Simulation summary

Q: What does HSE06 on r2SCAN+rVV10 geometries give for a freestanding HfO$_2$ membrane with (001) faces and 6 cation layers, derived from the monoclinic P21/c polymorph (pristine surfaces, ε$_{biaxial}$ = -1.5%) (remark: not checked against measurements; the k-mesh can miss a band edge)?
A: The electron affinity (from the bulk band edge, mean of both faces) is 2.96 eV.

Q: What does HSE06 on r2SCAN+rVV10 geometries give for a slab model of the orthorhombic Pca21 ZrO$_2$ (011) surface (free-standing, 8 cation layers) (polar axis c, in-plane lattice relaxed, with areas as cut, with 1 × (OH⁻ added on the positive face and H⁺ added on the negative face) per 38 Å² cell) (remark: not checked against measurements; sensitive to the arrangement of H; the k-mesh can miss a band edge)?
A: The electron affinity (from the bulk band edge, polarization's positive face) is 2.46 eV and the electron affinity (from the bulk band edge, polarization's negative face) is 1.46 eV.

Q: What does one-shot HSE06 on r2SCAN+rVV10 orbitals and geometries give for a slab model of the orthorhombic Pca21 Hf$_{0.5}$Zr$_{0.5}$O$_2$ (111) surface (free-standing, 5 cation layers) (c-axis polarization, alternating hafnium and zirconium planes, uptake of 4 H$_2$O per face, negative face gaining 1 H⁺ from the positive face, both per 45 Å² cell) (remark: not checked against measurements; some molecules are loosely bound and turn easily; sensitive to the arrangement of H; the k-mesh can miss a band edge)?
A: The electron affinity (from the bulk band edge, polarization's positive face) is 0.89 eV and the electron affinity (from the bulk band edge, polarization's negative face) is 0.21 eV.

Q: What does r2SCAN+rVV10 give for a free-standing (001) film of 6 cation layers cut from θ (C2/m) Al2O3 (indexed on a 11.8 × 2.9 × 5.6 Å cell, 2×1 cell, with 1 × (O added as a peroxide) on each face per 34 Å² cell) (remark: not checked against measurements; the k-mesh can miss a band edge)?
A: The electron affinity (from the bulk band edge, mean of both faces) is 2.03 eV.

Task: estimate the r2SCAN+rVV10 result for a free-standing (110) film of 4 cation layers cut from rutile (P42/mnm) GeO2 (in-plane lattice relaxed, with areas as cut, bare) (remark: not checked against measurements; the k-mesh can miss a band edge).
Answer: electron affinity (from the bulk band edge, mean of both faces) 6.13 eV

Q: What does HSE06 on r2SCAN+rVV10 geometries give for a free-standing α-Ga$_2$O$_3$(11$\bar{2}$0) slab (corundum, R$\bar{3}$c) with 3 cation layers (Miller indices referred to a 5.0 × 5.0 × 13.4 Å cell, clean surface) (remark: not checked against measurements; it may have no barrier to the lower form; only metastable; the k-mesh can miss a band edge)?
A: The electron affinity (from the bulk band edge, mean of both faces) is 4.78 eV.

Task: estimate the one-shot HSE06 on r2SCAN+rVV10 orbitals and geometries result for an isolated SnO$_2$(110) slab of 3 cation planes built from the α-PbO$_2$-like Pbcn phase (Miller indices referred to a 4.7 × 5.7 × 5.2 Å cell, clean surface) (remark: not checked against measurements; a one-shot gap may be too wide; the k-mesh can miss a band edge).
Answer: electron affinity (from the bulk band edge, mean of both faces) 5.60 eV

Q: What does one-shot HSE06 on r2SCAN+rVV10 orbitals and geometries give for a freestanding anatase-phase (I41/amd) TiO$_2$ nanosheet with (001) faces and 6 cation layers (2×2 slab, coverage of 3 NH$_3$ per 57 Å² on each face) (remark: not checked against measurements; sensitive to the arrangement of H; one-shot gaps come out too wide in this compound; the k-mesh can miss a band edge)?
A: The electron affinity (face with the higher vacuum level) is 2.15 eV, the electron affinity (face with the lower vacuum level) is 1.58 eV and the calculated band gap (counting any surface states) is 3.77 eV.

Task: estimate the r2SCAN+rVV10 result for a free-standing (0001) film of 10 cation layers cut from wurtzite (P63mc) GaN (2×2 cell, with 3 × (OH⁻ added on the positive face and H⁺ added on the negative face) per 35 Å² cell) (remark: not checked against measurements; sensitive to the arrangement of H; the k-mesh can miss a band edge).
Answer: electron affinity (from the bulk band edge, polarization's positive face) 4.88 eV and electron affinity (from the bulk band edge, polarization's negative face) 1.81 eV